Simulation summary

PET-MAD, anharmonic (SCPH), static frequency at 300 K, on a structure that the potential relaxed and DFT didn't gives cubic H₈Rh₃ (No. 221) (temperature: 300) a static frequency of the lowest optical mode at Γ at 300 K by SCPH in a learned potential of 123 cm⁻¹.
PET-OMAD, anharmonic (SCPH), static frequency at 300 K, on a structure that the potential relaxed and DFT didn't predicts that cubic CdGa₂O₄ (No. 227) (temperature: 300) has a static frequency of the lowest optical mode at Γ at 300 K by SCPH in a learned potential of 123 cm⁻¹.
PET-MAD, anharmonic (SCPH), static frequency at 300 K, on a structure that the potential relaxed and DFT didn't predicts that rhombohedral Ca₃OSn (No. 166) (temperature: 300) has a static frequency of the lowest optical mode at Γ at 300 K by SCPH in a learned potential of 74 cm⁻¹.
PET-OMAD, anharmonic (SCPH), static frequency at 300 K (on a structure that the potential relaxed and DFT didn't) gives Ta3N4 (Pm-3m) (temperature: 300) a static frequency of the lowest optical mode at Γ at 300 K by SCPH in a learned potential of 106 cm⁻¹.
PET-MAD, anharmonic (SCPH), static frequency at 300 K (on a structure that the potential relaxed and DFT didn't) predicts that rock-salt SrO (Fm-3m) (temperature: 300) has a static frequency of the lowest optical mode at Γ at 300 K by SCPH in a learned potential of 209 cm⁻¹.
PET-MAD, anharmonic (SCPH), static frequency at 300 K, on a structure that the potential relaxed and DFT didn't predicts that tetragonal OTeTh (No. 129) (temperature: 300) has a static frequency of the lowest optical mode at Γ at 300 K by SCPH in a learned potential of 77 cm⁻¹.
PET-OMAD, anharmonic (SCPH), static frequency at 300 K, on a structure that the potential relaxed and DFT didn't predicts that tetragonal Al₂GaZr (No. 139) (temperature: 300) has a static frequency of the lowest optical mode at Γ at 300 K by SCPH in a learned potential of 105 cm⁻¹.
PET-MAD, anharmonic (SCPH), static frequency at 300 K, on a structure that the potential relaxed and DFT didn't predicts that NaCuSe (P4/nmm) (temperature: 300) has a static frequency of the lowest optical mode at Γ at 300 K by SCPH in a learned potential of 61 cm⁻¹.